Calculated properties

r2SCAN meta-GGA run on Sc₃B₅As₇P in #6 (remark: doubtful: it includes the strain energy of another functional's geometry) finished: enthalpy of formation = -0.3 eV atom⁻¹
PET-OMAD-S+D3(BJ) (machine-learned potential) run on PbSnI₆ (lead tin iodide) in #146, 2D sheet, 1L finished: enthalpy of formation = -0.6 eV atom⁻¹
DFT (PBE) run on CaCdZn₂O₄ (calcium cadmium zinc oxide) in #38 (remark: doubtful: it includes the strain energy of another functional's geometry) finished: enthalpy of formation = -1.6 eV atom⁻¹
MACE-MPA-0 (machine-learned potential) run on WMoB₄ (tungsten molybdenum boride) in #160 finished: enthalpy of formation = -0.4 eV atom⁻¹
PET-MAD-S 1.6 (machine-learned potential) run on In₂GaSe₃ (indium gallium selenide), 2D sheet finished: enthalpy of formation = -0.7 eV atom⁻¹
DFT-LDA run on BaCa₃Zr₄O₁₂ (barium calcium zirconium oxide) in #111 (remark: doubtful: it includes the strain energy of another functional's geometry) finished: enthalpy of formation = -3.6 eV atom⁻¹
DFT (PBE) run on AgCuSnSe₃ (silver copper tin selenide) in #8 (remark: doubtful: it includes the strain energy of another functional's geometry) finished: enthalpy of formation = -0.2 eV atom⁻¹
DFT (PBEsol) run on tungsten diarsenide in #12 finished: enthalpy of formation = -0.1 eV atom⁻¹
RPBE run on spinel Cr₂ZnSe₄ (remark: doubtful: it includes the strain energy of another functional's geometry) finished: enthalpy of formation = -0.6 eV atom⁻¹
DFT (PBE) run on Ta₃ZrNb₂N₃ (tantalum zirconium niobium nitride) in #8 (remark: doubtful: it includes the strain energy of another functional's geometry) finished: enthalpy of formation = -1.0 eV atom⁻¹
DFT (PBEsol) run on MgZnBi₄O₁₂ (magnesium zinc bismuth oxide) in #6 finished: enthalpy of formation = -1.0 eV atom⁻¹
PBE+D3(BJ) run on cubic rubidium hexabromotellurate(IV) (remark: doubtful: it includes the strain energy of another functional's geometry) finished: enthalpy of formation = -1.3 eV atom⁻¹
DFT (PBE) run on Mg3Cd3TeS5 in P31m finished: enthalpy of formation = -1.0 eV atom⁻¹
r2SCAN meta-GGA run on YScTa₂O₈ (yttrium scandium tantalum oxide) in #3 (remark: doubtful: it includes the strain energy of another functional's geometry) finished: enthalpy of formation = -3.5 eV atom⁻¹
DFT (PBE) run on CdHgSTe in #160 finished: enthalpy of formation = -0.3 eV atom⁻¹
PET-OMat-S (machine-learned potential) run on Al₆As₃PSb₂ in #5 finished: enthalpy of formation = -0.4 eV atom⁻¹
DFT (PBE) run on BaAl₄ intermetallic in #139 finished: enthalpy of formation = -0.2 eV atom⁻¹; vs experimental value: formation enthalpy -28 kcal/mol, or -0.243 eV/atom (298 K)
PBE+D3(BJ) run on ScSbSe2Te in R3m, sheet, 1 layer finished: enthalpy of formation = -0.7 eV atom⁻¹
PET-MAD-S 1.6 (machine-learned potential) run on Al5GaSe6, sheet finished: enthalpy of formation = -0.8 eV atom⁻¹
DFT (PBEsol) run on InGaS₂ (indium gallium sulfide) in #160, 2D sheet, 1L (remark: doubtful: it includes the strain energy of another functional's geometry) finished: enthalpy of formation = -0.6 eV atom⁻¹
DFT (PBE) run on corundum-type Ti2O3 in R-3c (remark: doubtful: it includes the strain energy of another functional's geometry) finished: enthalpy of formation = -2.9 eV atom⁻¹; vs experimental value: formation enthalpy -1520 kJ/mol (α, 298 K)
r2SCAN meta-GGA run on Ga₄InAs₂P₃ in #1 (remark: doubtful: it includes the strain energy of another functional's geometry) finished: enthalpy of formation = -0.5 eV atom⁻¹
MACE-MPA-0 (machine-learned potential) run on Co4AgPd3 in R-3m finished: enthalpy of formation = 0.2 eV atom⁻¹
rSCAN run on Zn4Sn4SbP7 in P1 (remark: doubtful: it includes the strain energy of another functional's geometry) finished: enthalpy of formation = -0.2 eV atom⁻¹